DFT results

Within GFN1-xTB (tight binding), In2Ga2AlN5 [R3m] is found to have an elastic constant C44 of 37.19 GPa, a Poisson's ratio (Hill average) of 0.299, a Vickers hardness (empirical estimate) of 6.159 GPa, a longitudinal speed of sound in a polycrystal of 5.151 km/s, a transverse speed of sound in a polycrystal of 2.759 km/s and an elastic Debye temperature of 376.7 K.
Ti5TaN6 [P-3m1] was studied in LDA, where its density of states within about 0.4 eV of the Fermi level equals 0.437 states/eV per atom.
Within r²SCAN+rVV10, SrAl2O4 [Fd-3m] is found to have a hole mass (harmonic mean over directions) of 1.993 m_e.
CdHgZn2TeSe3 [Cm] was studied in GGA-PBEsol, where its formation energy equals -0.5 eV per atom.
Within SCAN, LaZn2Ge2 [C2/m] (remark: doubtful: it includes the strain energy of another functional's geometry) is found to have a formation energy of -0.5 eV per atom.
Within SCAN+rVV10, TiTaWGa [F-43m] is found to have a formation energy of -0.2 eV per atom.
TaPt6Sn [P4/mmm] was studied in HSE, where its density of states within about 0.2 eV of the Fermi level equals 0.362 states/eV per atom.
LaRhSiN [P4/nmm] was studied in PET-OMat-S (machine-learned potential), where its elastic constant C44 equals 76.59 GPa, its Poisson's ratio (Hill average) equals 0.289, its longitudinal speed of sound in a polycrystal equals 5.752 km/s, its transverse speed of sound in a polycrystal equals 3.132 km/s and its elastic Debye temperature equals 407.8 K.
AlIn5As6 [P-31m] was studied in HSE, where its volume equals 22 Å³ per atom.
Within GGA-PBEsol, La2RhAu [R3m] is found to have a volume of 27 Å³ per atom.
MgGa2SeSTe2 [P1] was studied in r²SCAN, where its density equals 4.456 g/cm³, its mean distance to the nearest neighbour equals 2.439 Å, its lattice constant a equals 5.871 Å, its lattice constant b equals 6.105 Å, its lattice constant c equals 6.884 Å and its mean distance from S to its 3 nearest neighbours equals 2.372 Å.
Within r²SCAN, Ga2BiSbSe8 [Cmmm] (remark: without LO-TO splitting) is found to have a highest zone-center phonon of 220 cm⁻¹.